Computed values

r2SCAN on r2SCAN+rVV10 geometries gives a surface O atom (bonded to H and Hf, and to Al of the adsorbate; level with the adsorbate-free surface's top heavy atom) beside intact adsorbed Al(NMe2)3 on amorphous HfO2 with 6.7 OH per nm² (coverage 0.84 per nm²) (remark: one small patch, and a learned potential made the glass; at best metastable, as a reacted form is lower) a Bader charge of O (ground state) of -1.41 e and a Bader charge of O (with the core hole, counting its charge) of -0.85 e.